Crystal & Symmetry & Theory & Remark & Energy of mixing from SnSi4C5 and TiSi4C5 in the R3m structure [meV/atom] \\
\hline
TiSnSi8C10 & R3m & GFN1-xTB (tight binding) & doubtful: the cell and its end members may not have kept one structure & -2.322 \\